First-principles data

Formula	Symmetry	Case	Theory	Remark	Result
SiO2(101) (α-cristobalite, single SiOH: 4.9 nm⁻²)	-	C atom (in C12H21O5Ti; bonded to 3 H and C; C-C 1.49 Å) of the adsorbed product of the step O-Ti(C5Me5)(OMe)2* + O3 → O-Ti(OMe)2(C5Me5O3)* (earlier: Ti(C5Me5)(OMe)3 binds at O-H and loses OMe as MeOH), surface concentration Γ = 0.61 nm⁻²	PBEsol ΔSCF on r2SCAN+rVV10 geometries	not checked against measurements; the product may have lower forms	core-level C 1s binding-energy shift (relative to C bonded to 3 H and C in gaseous Ti(C5Me5)(OMe)3) 0.69 eV
HfZrO4	Pc	Ga on Hf's site next to N on O's site, polar orthorhombic phase, Hf and Zr in alternate (001) planes, charge +1, spin 1/2, on the O site with 2 Hf and 1 Zr at a mean 2.11 Å, about C1 symmetry, nucleus: O with 2 Zr at 2.03 to 2.16 Å and 1 Hf at 2.10 Å, 2.61 Å from the atom with the most spin	HSE	-	net p spin on the atom (in its PAW sphere) 0.025 electrons
bare cubic TaN(100), distorted	-	reacted Sn(NMe2)4 (split into C6H18N3Sn (on Ta) and C2H6N (on Ta)), coverage 0.65 per nm²	r2SCAN on r2SCAN+rVV10 geometries	the thin slab distorts; the surface is metastable, as it has a lower form; other products may be lower	work function with the adsorbate 2.83 eV
amorphous indium gallium oxide with an atomic In:Ga ratio of 1:2	-	In atom (bonded to 5 O; 3.69 Å from the defect) at interstitial H (charge +1; as a hydroxyl; nearest metals Ga at 2.4 Å, Ga at 2.5 Å, In at 3.0 Å, Ga at 3.2 Å and Ga at 3.3 Å)	HSE06 on r2SCAN geometries	such values missed their lab check, which had only other elements; a learned potential made the glass; includes a lasting rearrangement of the glass	quadrupole coupling C_Q of ¹¹⁵In -218 MHz
cubic ordered Mg0.25Zn0.75Se	P-43m, No. 215	Pd_Zn defect, alloy with ordered site occupancies	r²SCAN	-	Bader charge of the Pd atom (defect charge 0) 0.30 e; Bader charge of the Pd atom (defect charge -1) 0.14 e
monoclinic HfO2	P21/c	N on O's site next to Nb on Hf's site, in its lowest form at each charge	DD-r2SCAN	the pair may not be bound; the supercell may bias an open shell's anisotropy; not checked against measurements	lowest principal value of the elastic dipole (positive if it expands the crystal) (charge -2, Fermi level at the valence band top) 3.4 eV; middle principal value of the elastic dipole (positive if it expands the crystal) (charge -2, Fermi level at the valence band top) 5.2 eV; highest principal value of the elastic dipole (positive if it expands the crystal) (charge -2, Fermi level at the valence band top) 14.8 eV
reaction ZrI* + H* → Zr* + HI* on Si-terminated ZrSi2(021) (axes c < a < b)	-	-	optB88-vdW//rev-vdW-DF2	this method puts whole depositions too far uphill	reaction energy (each species adsorbed separately) 2.45 eV
pristine Au(111) surface	-	etch step CF4(g) → CF3 (on 1 Au) + F (on 3 Au) (CF4 breaking its C-F bond), 1.16 nm² supercell	r2SCAN+rVV10	-	zero-point correction to the activation barrier (from the adsorbed state) -0.11 eV; zero-point correction to the transition-state energy (relative to the separated reactants) -0.11 eV; zero-point correction to the adsorption energy before reaction 0.01 eV; zero-point correction to the reaction energy (from the separated reactants to the product) -0.07 eV
bare GaN(10-10)	-	Cl atom (bonded to 2 Ga of the surface) of reacted Si2Cl6 (split into Cl4Si2 (on Ga and N) and 2 × Cl (on Ga)), coverage 1.01 per nm²	HSE06 ΔSCF on r2SCAN+rVV10 geometries	not checked against measurements; other products may be lower	core-level Cl 2p3/2 binding-energy shift (relative to Cl bonded to Si in gaseous Si2Cl6) -2.53 eV
bare Cu2O(111)	-	reaction ZnEt2 → ZnEt* + Et* (dissociative adsorption), cell area 1.24 nm²	r2SCAN+rVV10	the reference surface relaxed to a lower form; charges from the smooth valence density	total Bader charge of the atoms that came from the gas (at the transition state) 0.24 e; total Bader charge of the atoms that came from the gas (with the products adsorbed) 0.30 e
amorphous indium zinc oxide with an atomic In:Zn ratio of 5:1	-	In atom (bonded to 5 O; 2.84 Å from the defect) at interstitial H (charge -1; as H on metal; nearest metals In at 1.8 Å, In at 2.2 Å, In at 2.8 Å, In at 3.0 Å and In at 3.3 Å)	r²SCAN	not checked against measurements; a learned potential made the glass; the structure isn't a minimum in HSE06; usually not the lowest form at this charge; without the cell's charged background, about 0.2 eV higher per unit of positive charge; with the core hole its sign may differ	initial-state In 1s binding-energy shift (relative to its element's mean in the defect-free film) -0.22 eV; initial-state In 1s binding-energy shift (relative to the same atom without the defect) 0.02 eV
gaseous Te(OiPr)2⁻	-	doublet, anion of: diisopropoxotellurium	ωB97X-D3(BJ)	-	Hirshfeld charge on the Te atom -0.03 e; Hirshfeld charge on each isopropoxo ligand -0.48 e; Hirshfeld spin population on the Te atom 0.76; Hirshfeld spin population on each isopropoxo ligand 0.12
reaction MoH2Cp2* → MoH2(cyclo[CCHCHCHCH])(Cp)* + H* on Mo(110) precovered with 10.3 CO per nm²	-	supercell area of 1.75 nm²	rev-vdW-DF2	this method missed its lab check on clean surfaces' barriers; the barrier may be far too high, as the path may not begin at the reactant's lowest pose; any barrier to entering the layer is left out	energy of the transition state relative to the gas-phase reactant -1.02 eV
zinc-blende InP	F-43m, No. 216	Pt_In defect, charge +1, spin 1, about Cs symmetry, nucleus: In with 4 P at 2.55 to 2.60 Å, 4.15 Å from the atom with the most spin, mean of 2 alike	PBEsol on HSE06 geometries	the ground state is unsure	net spin on the atom (in its Voronoi cell) 0.022 electrons
homogeneous gas reaction in which RhH(CO)3 oxidatively adds PH3 to afford RhH2(PH2)(CO)3	-	-	ωB97X-D3(BJ)	-	reaction entropy at 298 K and 1 bar -147.2 J/(mol K); zero-point contribution to the reaction enthalpy 10.2 kJ/mol
amorphous phase of Si2N2O	-	reaction Si-N + H2S → Si-SH + H-N of one molecule with one Si-N bond, attack at Si bearing 3 N and 1 O, one 1.69 Å bond chosen as representative, leaving N attached to 3 Si with its other bonds 121° and 139° from it	r2SCAN+rVV10	a learned potential made the glass; other bonds change too; the attacked bond doesn't fully break	zero-point correction to the transition-state energy (relative to the free gas and the empty glass) 0.05 eV; zero-point correction to the reaction energy (from the free gas and the empty glass) 0.22 eV
cubic TiRu	Pm-3m, No. 221	vacancy-mediated indium diffusion, at a Ti lattice site with a paired Ti vacancy, rich limits bounded by the pure elements or by spontaneously forming vacancies, no competing compounds included	RPBE on r2SCAN geometries	the same calculation in r2SCAN missed its lab check; an upper bound; diffusion in real samples may be far faster	activation energy of diffusion with equilibrium vacancies (Ru-rich) 4.39 eV; activation energy of diffusion with equilibrium vacancies (Ti-rich) 5.87 eV
hydroxylated monoclinic ZrO2(-111), with 4.5 bridging OH per nm²	-	surface O atom (bonded to 3 Zr, and to Al of the adsorbate; 0.9 Å below the adsorbate-free surface's top heavy atom) beside the adsorbed product of the step O-H* + AlMe2Cl → O-AlMeCl* + CH4, coverage 0.75 per nm²	r2SCAN ΔSCF on r2SCAN+rVV10 geometries	its lab check passed, but had no case like this; the product may have lower forms	core-level O 1s binding energy (from the vacuum level of the adsorbate-free surface, calibrated to one measured line) 534.92 eV; core-level O 1s binding-energy shift (relative to the substrate's own line) 0.26 eV; initial-state part of the O 1s shift (relative to the substrate's own line) -0.06 eV; final-state (screening) part of the O 1s shift (relative to the substrate's own line) 0.32 eV
antipolar orthorhombic (Pbca) ZrO2 co-doped with 6.25 cat.% Ca and 6.25 cat.% W	-	zero pressure, one Zr28Ca2W2O64 SQS	r2SCAN+rVV10	not checked against measurements	calculated band gap (counting any defect levels) 2.96 eV
amorphous phase of In-Ga-Zn-O with 4:1:1 cation stoichiometry	-	Ga atom (neighbours O at 1.82, 1.83, 1.85 and 1.88 Å; nearest metal In at 3.04 Å), sample 7, generated by quenching, no defect introduced	r²SCAN	not checked against measurements; a learned potential made the glass	initial-state Ga 1s binding-energy shift (relative to its element's mean in the defect-free film) -0.35 eV
oxygen interstitial near the heterointerface of an amorphous HfO2 film on amorphous InGaZn4O7	-	1.0 Å from interface 2 in a-InGaZn4O7, bonded to 2 O for q = +2 and to 2 Hf + 1 Zn for q = -2	TASK	one site in one model; includes a wider rearrangement of the stack; the defect moves or rebonds away from this site; not converged with the cell's size; its depth differs with its charge; the same calculation in HSE06 missed its lab check	effective correlation energy U (charge -1) -0.89 eV
Si(001) 2×1 surface with the first layer replaced by Ge, without co-adsorbates	-	reaction GeH3* → GeH2* + H* (decomposition of an adsorbed fragment; the group's H moves to a surface Ge atom that is three or more bonds from its site, and its Ge atom bonds to a surface Ge atom that is two bonds from its site) at the two atoms of one dimer (Ge-GeH3 and Ge-H), 2.36 nm² supercell	transition-state theory on RPBE//r2SCAN+rVV10	r2SCAN+rVV10 missed its lab check on barriers; a state with two lone dangling bonds may have a lower, spin-polarized form	log10 of the rate constant of crossing the barrier in s⁻¹ (400 °C) 3.9; log10 of the rate constant of crossing the barrier in s⁻¹ (600 °C) 5.8; log10 of the rate constant of crossing the barrier in s⁻¹ (800 °C) 6.9; log10 of the rate constant of crossing the barrier in s⁻¹ (1000 °C) 7.8
α-Sb2Te3	-	Mn_Sb defect	r2SCAN+rVV10	-	distance from the Mn atom to its nearest neighbour, Te (charge -1) 2.88 Å; displacement of the Mn atom from the lattice site (charge -1) 0.14 Å
Dy2O3	Ia-3	Au on Dy's site, on the 24d site with 6 O neighbours at a mean 2.28 Å	HSE	a charge may not be stable; a further charge may be stable	lowest stable charge -4 e
single sulfur atom on the (100) face of copper	-	-	r2SCAN+rVV10	not checked against measurements	adsorption energy from the free atom (negative if bound) -5.282 eV
the reaction HCOOH* → CHOH* + O* on Ru(10-15) precovered with 1.8 (Cp) per nm²	-	1.69 nm² cell	harmonic transition-state theory on r2SCAN+rVV10//rev-vdW-DF2	the same calculation in rev-vdW-DF2 missed its lab check on clean surfaces' barriers; any barrier to entering the layer is left out	log10 of the reaction probability per collision from the gas (300 °C, if the layer doesn't block it) 0.0
reaction NbBr5* + H* -> NbBr4* + HBr* on silicon-terminated NbSi2(10-12) precovered with 9.8 H/nm²	-	supercell area of 1.53 nm²	rev-vdW-DF2	this method missed its lab check on clean surfaces' barriers; the barrier may be too high, as the path starts above the reactants' lowest state; the saddle has no imaginary mode on a rigid slab; the layer rearranges into a higher form than its reference, and a lower one may exist; the clean surface's value is doubtful	energy of the transition state less that on the clean surface, both relative to the gas 1.85 eV
acetic acid-aided breaking of the Si-N bond in Si(NH2)3-N(SiH3)2, a cluster representing silicon nitride, by water in aqueous solution	-	3 additional explicit waters, etchant concentration 1 mol/L, associative mechanism, alternative to the lowest-energy path located	r2SCAN-D4/SMD//B3LYP-D4	this method missed its lab check; ωB97M-V's Si-N barriers are far below those from measured etch rates	Gibbs energy barrier at 25 °C (largest rise from the reactants or any minimum reached first) 59.3 kJ/mol
pristine In0.5Ga0.5As(110)	-	O atom (bonded to As and Ga of the surface) of adsorbed atomic O, surface concentration Γ = 0.69 nm⁻²	r2SCAN on r2SCAN+rVV10 geometries	the alloy is an ordered stand-in; a bond of the surface opens	Bader charge of O (ground state) -1.18 e; Bader charge of O (with the core hole, counting its charge) -0.75 e; adsorbate's gain of Bader electrons with the core hole (which overstates the charge transfer) 0.57
amorphous phase of In-Ga-Zn-O with 1:2:1 cation stoichiometry	-	O atom (bonded to 1 In and 2 Ga; 2.81 Å from the defect) at an O vacancy (charge 0; the missing O was bonded to 1 In, 1 Ga and 1 Zn; nearest metals In at 1.3 Å, Ga at 1.7 Å, Zn at 3.2 Å, In at 3.4 Å and Zn at 3.5 Å)	r²SCAN	such values missed their lab check; a learned potential made the glass; includes a lasting rearrangement of the glass	quadrupole coupling C_Q of ¹⁷O 6.20 MHz; field-gradient asymmetry η 0.31
gas-phase ligand exchange Rh(C2H4)2(acac) + SiH3N(CH3)2 → Rh(N(CH3)2)(C2H4)2 + SiH3OC(CH3)(CHC(CH3)(O))	-	acac: acetylacetonate	ωB97X-D3(BJ)	-	Rh-N distance (new bond in the first product) 1.92 Å; Rh-N Mayer bond order (new bond in the first product) 0.73; Hirshfeld charge on the Rh in the first product 0.37 e
wurtzite AlN	-	Tc_Al defect, N↑ − N↓ equivalent to 5 μB at q = -1 and 4 μB at q = -2	HSE	such values missed their lab check	relaxation energy (charge -1, from the geometry of charge -2) 0.84 eV; Huang Rhys factor (charge -1, from the geometry of charge -2) 27; effective phonon energy (charge -1, along the -1/-2 configuration coordinate) 26 meV; relaxation energy (charge -2, from the geometry of charge -1) 0.66 eV; Huang Rhys factor (charge -2, from the geometry of charge -1) 20; effective phonon energy (charge -2, along the -1/-2 configuration coordinate) 25 meV